Calculated properties

DFT-PBE predicts that YScTa₂O₈ in P2 (remark: doubtful: it includes the strain energy of another functional's geometry) has an energy of mixing from ScTaO4 and YTaO4 in the P2/c structure of 18.09 meV/atom.